N12 run on yttrium disilicide (YSi2), thin film exposing the (10-11) face, t ≈ 8 Å, outermost Si atoms replaced with Ga finished: WF = 3.8 eV
r²SCAN run on YGa3(0001) surface (R-3m), thickness t = 9.2 Å finished: WF = 3.7 eV
r2SCAN+D3(BJ) run on BaMgAl2Si(010) surface (Imm2), thickness t = 9.2 Å finished: WF = 3.3 eV
r²SCAN run on ReO3 (P6/mmm), (10-10) surface, 15.4 Å film finished: WF = 6.7 eV [observed: ReO3 (Pm-3m): work function = 6.75 eV (film, polycrystalline)]
r²SCAN run on Sc2Au2Zn3, (100) film, about 9 Å thick (on the ordered crystal's own axes), with Cu for the outermost Au finished: WF = 3.6 eV
MVS run on Ta4Co5(100) surface (I4/mmm), thickness t = 8.0 Å finished: WF = 3.8 eV
GGA-PBEsol run on FePtPdNi(100) surface (I-4m2), thickness t = 5.7 Å finished: WF = 5.0 eV
r²SCAN run on YRhSb(110) surface (F-43m), thickness t = 11.4 Å finished: WF = 3.6 eV
GGA-PBEsol run on Y3PtZn3Si2, thin film exposing the (10-10) face, thickness: approx. 12 Å, indexing: ordered cell, substitution: La for outermost Y finished: WF = 2.6 eV
mBEEF run on sodium nickel dioxide (NaNiO2) (Pmmn), (100) face, thickness t = 11.2 Å finished: WF = 4.4 eV
HSE run on Ba5Mg(110) surface (P4/mmm), thickness t = 12.3 Å finished: WF = 2.4 eV
r²SCAN run on NbPdSi (Pnma), (010) surface, 3.7 Å film finished: WF = 4.4 eV
r2SCAN+D3(BJ)+SOC run on MoPt5Cu4(101) surface (P4/mmm), thickness t = 5.4 Å finished: WF = 5.0 eV
r2SCAN+SOC run on Hf3Rh2CuGaAl2(010) surface (Amm2), thickness t = 18.5 Å finished: WF = 4.1 eV
r²SCAN run on NbPt4Pd2(110) surface (C2/m), thickness t = 10.7 Å finished: WF = 5.1 eV
LDA run on Ta4Rh5, thin film exposing the (100) face, ~8 Å slab cut parallel to {110} of the cubic parent structure, with Ru occupying the outermost Rh sites finished: WF = 4.2 eV
BEEF-vdW run on Ta5Pt(110) surface (C2/m), thickness t = 12.7 Å finished: WF = 3.9 eV
LDA run on RuPtZnAl(110) surface (F-43m), thickness t = 17.0 Å finished: WF = 5.1 eV
GGA-PBEsol run on Ta3Mo, thin film exposing the (001) face, ~11 Å slab cut parallel to {332} of the cubic parent structure, with Hf occupying the outermost Ta sites finished: WF = 3.5 eV
GGA-PBEsol run on CrB-type YGe(100) surface (Cmcm), thickness t = 10.6 Å finished: WF = 3.8 eV
r²SCAN run on PdNi2Zn3(110) surface (P4/mmm), thickness t = 7.8 Å finished: WF = 4.6 eV
OFR2 run on tungsten(IV) oxide (WO2) (Fm-3m), (110) face, thickness t = 6.9 Å finished: WF = 3.9 eV [observed: WO2 (P21/c): work function = 4.95 eV]
r²SCAN run on BaCaNi4Ge2(11-20) surface (P-6m2), thickness t = 4.1 Å finished: WF = 3.3 eV
LDA run on Sr2SnSb2(100) surface (P4/mbm), thickness t = 4.1 Å finished: WF = 3.9 eV
GGA-PBEsol run on PdAuSnSb(11-20) surface (P3m1), thickness t = 6.3 Å finished: WF = 4.6 eV
LDA run on UHg2(11-20) surface (P6/mmm), thickness t = 10.1 Å finished: WF = 4.3 eV
GGA-PBEsol run on TiCoNiGa(110) surface (F-43m), thickness t = 8.2 Å finished: WF = 4.5 eV
HSE run on RuCo2Al3(110) surface (P4/mmm), thickness t = 4.1 Å (remark: doubtful: the cells may be in different spin or electronic states, so their differences needn't come from the stated change) finished: WF = 4.6 eV
GGA-PBEsol run on CoPtCu2 (I4/mmm), (100) surface, 3.6 Å film finished: WF = 5.0 eV
HSE run on Mg3Y2Au4 (P-3m1), (10-10) surface, 8.2 Å film finished: WF = 3.4 eV
GGA-PBEsol run on CuInSn(11-20) surface (R-3m), thickness t = 4.5 Å finished: WF = 4.2 eV
WC run on NbMo2Se4Te2, neutral Te-on-Se antisite (next to 2 Mo and 1 Nb) in a sheet, supercell of 27 atoms (remark: doubtful) finished: WF = 5.2 eV